Computed values

DFT (PBEsol) predicts that CsCl-type TmCd (#221) has a ΔEf of -0.34 eV atom⁻¹.